crystal  symmetry  case  functional  site-averaged Te 3d5/2 BE (initial-state approximation) [eV]  maximum Te 3d5/2 BE difference between sites (initial-state estimate) [eV]
AuGeTe  P-3m1  element: Te  r2SCAN, initial state alone  572.71  0.00